crystal & symmetry & theory & ΔH$_{f}$ [eV per atom] \\
\hline
intermetallic YNi$_{2}$In & P6$_{3}$/mmc, no. 194 & r2SCAN meta-GGA & -0.4 \\
SrYbZn$_{2}$O$_{2}$S$_{2}$ & P3m1, no. 156 & r2SCAN meta-GGA & -2.0 \\
Ba$_{2}$InO$_{3}$I & P4/nmm, no. 129 & r2SCAN+rVV10 & -2.4 \\
Tl$_{2}$USbTe$_{4}$ & P2/m, no. 10 & r2SCAN+rVV10 & -0.5 \\